First-principles data

## BN [F-43m], under uniaxial strain of -1.5% in the [111] direction
PET-OMat-S+D3(BJ) (machine-learned potential) results
energy relative to the unstrained cell: 4.293 meV/atom
uniaxial stress, positive in tension: -15.27 GPa

## AgTi<sub>2</sub> [I4/mmm], under uniaxial strain of -0.5% in the [001] direction
EAM (force field) results
energy relative to the unstrained cell: 0.069 meV/atom
uniaxial stress, positive in tension: -0.241 GPa

## Al<sub>2</sub>MgSe<sub>4</sub> [I-42m], +1.5% (001) biaxial strain
DFT-r2SCAN results
energy relative to the unstrained cell: 2.898 meV/atom
mean in-plane stress, positive in tension: 1.202 GPa

## In3Ga2AsSb4 [R3m], -0.75% uniaxial strain along [0001]
DFT (LDA) results
energy relative to the unstrained cell: 0.440 meV/atom
uniaxial stress, positive in tension: -0.638 GPa

## FI<sub>2</sub>KSn [P2<sub>1</sub>/m], -3% (001) biaxial strain
SevenNet-l3i5+D3(BJ) (machine-learned potential) results
energy relative to the unstrained cell: 3.569 meV/atom
mean in-plane stress, positive in tension: -0.580 GPa

## BeO [P42/mnm], +2.4% biaxial strain in the (100) plane
DFT-PBEsol results
energy relative to the unstrained cell: 10.07 meV/atom
mean in-plane stress, positive in tension: 9.494 GPa

## full-Heusler Co<sub>2</sub>GaMn, -1% (111) biaxial strain
PET-OMat-S (machine-learned potential) results
energy relative to the unstrained cell: 3.240 meV/atom
mean in-plane stress, positive in tension: -4.667 GPa

## Al<sub>5</sub>GaN<sub>6</sub> [P3m1], -3% uniaxial deformation along [0001], cell otherwise fixed
DFT-PBEsol results
energy relative to the unstrained cell: 13.48 meV/atom
uniaxial stress, positive in tension: -13.52 GPa

## Al<sub>2</sub>As<sub>6</sub>Ga<sub>5</sub>Sb [R3m], +3% uniaxial deformation along [11-20], cell otherwise fixed
MACE-MPA-0 (machine-learned potential) results
energy relative to the unstrained cell: 7.205 meV/atom
uniaxial stress, positive in tension: 3.040 GPa

## AsGe<sub>2</sub>P<sub>2</sub>SbZn<sub>2</sub> [P1], +1.6% (001) biaxial strain
MACE-MPA-0+D3(BJ) (machine-learned potential) results
energy relative to the unstrained cell: 2.615 meV/atom
mean in-plane stress, positive in tension: 1.171 GPa

## AlCuIrPd [F-43m], under uniaxial strain of -0.5% in the [110] direction
MACE-MPA-0 (machine-learned potential) results
energy relative to the unstrained cell: 0.179 meV/atom
uniaxial stress, positive in tension: -0.833 GPa

## Al<sub>4</sub>AsSb<sub>3</sub> [P-4m2], under uniaxial strain of -1% in the [100] direction
DFT-PBEsol results
energy relative to the unstrained cell: 0.739 meV/atom
uniaxial stress, positive in tension: -0.841 GPa

## SrPtTeO6 [P312], -4.5% biaxial strain in the (0001) plane
DFT-r2SCAN results
energy relative to the unstrained cell: 52.01 meV/atom
mean in-plane stress, positive in tension: -13.24 GPa

## CdPb<sub>6</sub>STe<sub>6</sub> [R3m], +0.75% (0001) biaxial strain
DFT-PBEsol results
energy relative to the unstrained cell: 0.693 meV/atom
mean in-plane stress, positive in tension: 0.471 GPa

## O<sub>8</sub>ScV<sub>2</sub>Y [I-4], under biaxial strain of +1.5% in the (001) plane, other dimensions fixed
PET-MAD-S 1.6 (machine-learned potential) results
energy relative to the unstrained cell: 5.905 meV/atom
mean in-plane stress, positive in tension: 5.449 GPa

## STi [P6<sub>3</sub>/mmc], under uniaxial strain of -2.4% in the [1-100] direction
PET-MAD-S 1.6 (machine-learned potential) results
energy relative to the unstrained cell: 4.265 meV/atom
uniaxial stress, positive in tension: -3.770 GPa

## Mg3BN3 [P63/mmc], +1% biaxial strain in the (11-20) plane, other dimensions held
PET-OMat-S (machine-learned potential) results
energy relative to the unstrained cell: 1.839 meV/atom
mean in-plane stress, positive in tension: 2.290 GPa

## NbPtRu<sub>2</sub> [P4/mmm], [100], [001] shear strain component = +1.12%
PET-OMat-S (machine-learned potential) results
energy relative to the unstrained cell: 1.176 meV/atom
shear stress: 2.212 GPa

## Cl<sub>2</sub>I<sub>4</sub>Rb<sub>2</sub>Zr [C2/m], under biaxial strain of +1.5% in the (001) plane, other dimensions fixed
DFT-r2SCAN results
energy relative to the unstrained cell: 1.614 meV/atom
mean in-plane stress, positive in tension: 0.419 GPa

## C [Fd-3m], +3% (110) biaxial strain
PET-OMat-S+D3(BJ) (machine-learned potential) results
energy relative to the unstrained cell: 35.99 meV/atom
mean in-plane stress, positive in tension: 32.23 GPa

## BaCu2S2 [I41/amd], -3% biaxial strain in the (001) plane, other dimensions held
PET-OMAD-S (machine-learned potential) results
energy relative to the unstrained cell: 12.08 meV/atom
mean in-plane stress, positive in tension: -2.887 GPa

## InGaPAs [Pmm2], -3.6% uniaxial strain along [001]
PET-OMat-S+D3(BJ) (machine-learned potential) results
energy relative to the unstrained cell: 5.778 meV/atom
uniaxial stress, positive in tension: -2.041 GPa

## LiCa2AgBr6 [R3], +4.5% uniaxial strain along [1-100]
DFT-PBEsol results
energy relative to the unstrained cell: 3.581 meV/atom
uniaxial stress, positive in tension: 0.916 GPa

## CdMgSSe<sub>2</sub>Zn [Cc], under uniaxial strain of -0.75% in the [010] direction
MACE-MPA-0 (machine-learned potential) results
energy relative to the unstrained cell: 0.235 meV/atom
uniaxial stress, positive in tension: -0.394 GPa

## K2ScSbTe3S [Pm], +2.4% uniaxial strain along [001]
MACE-MPA-0 (machine-learned potential) results
energy relative to the unstrained cell: 2.274 meV/atom
uniaxial stress, positive in tension: 0.920 GPa

## C<sub>2</sub>HfSi [P3m1], +1% uniaxial deformation along [0001], cell otherwise fixed
DFT-PBEsol results
energy relative to the unstrained cell: 0.824 meV/atom
uniaxial stress, positive in tension: 2.374 GPa

## In3Ga2P4As [Imm2], -0.5% biaxial strain in the (001) plane
SevenNet-0 (machine-learned potential) results
energy relative to the unstrained cell: 0.345 meV/atom
mean in-plane stress, positive in tension: -0.452 GPa

## tellurobismuthite (Bi<sub>2</sub>Te<sub>3</sub>), under uniaxial strain of +1.5% in the [11-20] direction
rev-vdW-DF2 results
energy relative to the unstrained cell: 1.098 meV/atom
uniaxial stress, positive in tension: 0.649 GPa

## In2SnPb [I-4m2], +2% uniaxial strain along [010], other dimensions held
PET-OMAD-S (machine-learned potential) results
remark: doubtful: it relaxed to a cell whose proportions differ from the given one's by over 8%
energy relative to the unstrained cell: 1.923 meV/atom
uniaxial stress, positive in tension: 1.095 GPa

## AlGa<sub>2</sub>NP<sub>2</sub> [I-4m2], under uniaxial strain of -1.5% in the [001] direction
PBEsol+D3(BJ) results
energy relative to the unstrained cell: 1.235 meV/atom
uniaxial stress, positive in tension: -1.459 GPa

## AlBP2 [P-4m2], -1.5% uniaxial strain along [110]
PBEsol+D3(BJ) results
energy relative to the unstrained cell: 1.327 meV/atom
uniaxial stress, positive in tension: -1.782 GPa

## Sr2AlNbO6 [I4/m], +2.4% uniaxial strain along [110]
DFT-PBEsol results
energy relative to the unstrained cell: 4.778 meV/atom
uniaxial stress, positive in tension: 5.303 GPa